DFT results

R-Nb₂O₅, uniaxially strained by +2% along [100], zero transverse strain by DFT-PBEsol => average nearest-neighbor distance 1.868 Å, min. Nb–1NN distance 1.792 Å, longest Nb bond length in the first coordination shell 2.230 Å
SrVO₂Se in No. 123 by PET-OMat-S (machine-learned potential) => bulk modulus B 97 GPa
Pb₂CdV₂O₈ in No. 11 by DFT-r2SCAN => net magnetization 0.00 Bohr magnetons per atom
elpasolite (K₂NaAlF₆), +1.5% equibiaxial strain in (111), other strain components zero by PBE+D3 => m_e* 0.54 m_e
KTaS3 in R3m by PBE0 => theoretical energy band gap 1.90 eV
SrGaSi₂ in No. 123, at 0.5 gigapascals by PBE+SOC (remark: doubtful) => Fermi-surface average of v_F 6.347 10⁵ m/s
MoTe₄Br in No. 2, at 2 gigapascals by r2SCAN+rVV10 (remark: doubtful) => m_h* (harmonic average over directions) 0.650 m_e
Sn2Ge2Se3Te in Pm, +1.6% uniaxial strain along [010] by rev-vdW-DF2 => average transverse strain -0.558 %